Computed values

Mg$_{3}$Zn$_{4}$O$_{7}$ (space group #5), neutral Mg vacancy (V$_{\mathrm{Mg}}$) (site 2 of 2), 28-atom simulation cell
functional: BEEF-vdW
theoretical widest DOS gap near the Fermi level E$_{F}$: 1.968 eV
theoretical energy separation between the highest filled and lowest empty states: 0.000 eV

Al2AsSb (space group Pm), Si substituting for Al (site 1 of 6), 1 in 12
functional: HSE
theoretical widest DOS gap near the Fermi level E$_{F}$: 0.775 eV
theoretical energy separation between the highest filled and lowest empty states: 0.000 eV

triclinic NaYP2S6 (space group P-1)
functional: SG4
theoretical widest DOS gap near the Fermi level E$_{F}$: 2.516 eV
theoretical energy separation between the highest filled and lowest empty states: 2.516 eV

ScIn2AlN4 (space group P3m1), neutral In interstitial, 32-atom cell
functional: DFT-LDA
theoretical widest DOS gap near the Fermi level E$_{F}$: 0.407 eV
theoretical energy separation between the highest filled and lowest empty states: 0.000 eV

Mg$_{6}$CdZnO$_{8}$ (space group #65)
functional: PBEsol+U+SOC
theoretical widest DOS gap near the Fermi level E$_{F}$: 2.180 eV
theoretical energy separation between the highest filled and lowest empty states: 2.180 eV

Sb6STe8, neutral Te vacancy (site 2 of 3) in a sheet, 30-atom cell
functional: HSE
theoretical widest DOS gap near the Fermi level E$_{F}$: 1.108 eV
theoretical energy separation between the highest filled and lowest empty states: 1.108 eV

NaBa$_{4}$CuC$_{2}$O$_{10}$ (space group #121), neutral C vacancy (V$_{\mathrm{C}}$), 36-atom simulation cell
functional: HSE
theoretical widest DOS gap near the Fermi level E$_{F}$: 2.240 eV
theoretical energy separation between the highest filled and lowest empty states: 2.240 eV

Sn2OF5 (space group C2/m)
functional: HSE
theoretical widest DOS gap near the Fermi level E$_{F}$: 3.321 eV
theoretical energy separation between the highest filled and lowest empty states: 3.321 eV